crystal  space group  method  volume [Å³ per atom]
Sc₂GaN₃  P3̄m1  DFT (PBEsol)  10.6